Computed values

DFT-r2SCAN run on rhombohedral Bi2MgHfO6 [R3, No. 146] finished: wavenumber of the most intense infrared band = 219 1/cm, highest infrared intensity among the vibrational modes = 2008 km/mol, infrared intensity sum = 9973 km/mol, maximum polar LO phonon wavenumber = 697 1/cm
DFT-r2SCAN run on tetragonal MgZn3S4 [I-42m, No. 121] finished: wavenumber of the most intense infrared band = 276 1/cm, highest infrared intensity among the vibrational modes = 1076 km/mol, infrared intensity sum = 2405 km/mol, maximum polar LO phonon wavenumber = 395 1/cm
DFT-r2SCAN run on orthorhombic LiAg3O2 [Ibam, No. 72] finished: wavenumber of the most intense infrared band = 430 1/cm, highest infrared intensity among the vibrational modes = 724 km/mol, infrared intensity sum = 2164 km/mol, maximum polar LO phonon wavenumber = 533 1/cm
DFT-r2SCAN run on hexagonal Ba2Zn2As2O [P63/mmc, No. 194] finished: wavenumber of the most intense infrared band = 390 1/cm, highest infrared intensity among the vibrational modes = 1160 km/mol, infrared intensity sum = 3667 km/mol, maximum polar LO phonon wavenumber = 457 1/cm